First-principles data

Calculations on the (01$\bar{1}$2) YZr$_2$N$_3$ surface (P$\bar{3}$m1) with r²SCAN (remark: on (01−12), next to N and Y) yield a barrier to splitting gaseous H2 in r2SCAN of 0.261 eV, a barrier to splitting adsorbed H2 in r2SCAN of 0.37 eV, a transition-state energy for splitting H2 in r2SCAN of 0.26 eV and an energy of H2's fragments side by side in r2SCAN of -0.16 eV.
Calculations on the (100) Ba$_6$IrO$_2$ surface (C2/c) with r²SCAN (remark: on (100), nearest to Ba) yield a barrier to splitting gaseous H2 in r2SCAN of 0.064 eV and a transition-state energy for splitting H2 in r2SCAN of 0.06 eV.